Calculated properties

Calculations on Pt$_{13}$B$_{2}$ (#2) with r2SCAN meta-GGA yield a density of 18.62 g/cc, an energy above the convex hull of competing phases of 24 meV atom⁻¹, a cohesion energy of 5.85 eV atom⁻¹ and a DOS at E$_{F}$ of 0.57 per eV per atom. Calculations on Cu$_{3}$Ta$_{2}$O$_{8}$ (#2) with GGA-PBEsol yield a density of 7.57 g/cc and an energy above the convex hull of competing phases of 78 meV atom⁻¹.